Simulation summary

Ba6Au3Sb2As (space group Immm) was studied in r²SCAN+D4, where its formation energy equals -1.11 eV/atom.